First-principles data

When Cr1 Ir1 Ti2 (space group P4/mmm) is calculated with r2SCAN meta-GGA, the orbital-resolved DOS at EF for Ti 3d (eV⁻¹ per Ti atom) is 0.41, the orbital-resolved DOS at EF for Cr 3d (eV⁻¹ per Cr atom) is 0.61 and the orbital-resolved DOS at EF for Ir 5d (eV⁻¹ per Ir atom) is 0.15.
We ran r2SCAN meta-GGA on tetragonal MoB and found that its ρ × λ (worst axis) is 14.4 ×10⁻¹⁶ Ω m².